[HSE06] orthorhombic Ag2Cd4GaInSe8 in Amm2: energy of mixing from AgCd2GaSe4 and AgCd2InSe4 in the I-42m structure = 2.950 meV/atom